{"compound": "La3Si2", "space_group": "P4/mbm", "system": "(001) surface, ending in half a plane of La over LaSi2", "method": "r²SCAN", "outer atoms move out from slab middle (La) [Å]": -0.28}
{"compound": "CeYb3S6", "space_group": "P2_1/m", "system": "(1 0 0)-oriented surface, S-terminated, with Yb beneath", "method": "r2SCAN+rVV10", "outer atoms move out from slab middle (S) [Å]": 0.15}
{"compound": "Ag2GeS3", "space_group": "Cmc2_1", "system": "(1 0 0)-oriented surface, AgS-terminated, with GeS beneath", "method": "r²SCAN", "outer atoms move out from slab middle (Ag) [Å]": -0.59, "outer atoms move out from slab middle (S) [Å]": 0.05}
{"compound": "KErTe2", "space_group": "R-3m", "system": "(0001)-oriented surface, terminated by half a plane of K, with Te beneath", "method": "r2SCAN+rVV10", "outer atoms move out from slab middle (K) [Å]": -0.38}
{"compound": "Ti6Co7Al16", "space_group": "Fm-3m", "system": "(100) surface, ending in half a plane of Co over Ti", "method": "r²SCAN", "outer atoms move out from slab middle (Co) [Å]": -0.41}
{"compound": "Mn3Co", "space_group": "I4/mmm", "system": "(1 0 1)-oriented surface, terminated by half a plane of Mn, with Mn, Mn and Co beneath", "method": "r²SCAN", "outer atoms move out from slab middle (Mn) [Å]": -0.11}
{"compound": "DyCr4Al8", "space_group": "I4/mmm", "system": "(1 1 0)-oriented surface, terminated by half a plane of Cr, with 2 Al beneath", "method": "r²SCAN", "outer atoms move out from slab middle (Cr) [Å]": -0.11}
{"compound": "ScAg2Al", "space_group": "Fm-3m", "system": "(1 0 0)-oriented surface, terminated by half a plane of Ag, with ScAl beneath", "method": "r²SCAN", "outer atoms move out from slab middle (Ag) [Å]": -0.15}
{"compound": "Hg4TeS3", "space_group": "Pmn2_1", "system": "(1 1 0)-oriented surface, HgS-terminated, with Hg beneath", "method": "r2SCAN+rVV10", "outer atoms move out from slab middle (S) [Å]": 0.04, "outer atoms move out from slab middle (Hg) [Å]": -0.47}
{"compound": "iron(III) niobate", "space_group": "C2/m", "system": "(1 0 0)-oriented surface, O-terminated, with Nb beneath", "method": "r2SCAN+U", "outer atoms move out from slab middle (O) [Å]": -0.30}
{"compound": "SrSe2F10", "space_group": "C2/c", "system": "(111) surface, ending in F over half a plane of F, F (out of SeF2), half a plane of F, half a plane of F, SeF (out of SeF2), half a plane of F, Se and Sr", "method": "r2SCAN+rVV10", "outer atoms move out from slab middle (F) [Å]": -1.13}
{"compound": "Li2In", "space_group": "Cmcm", "system": "(001) surface, ending in Li2In over Li2In", "method": "r²SCAN", "outer atoms move out from slab middle (In) [Å]": -0.05}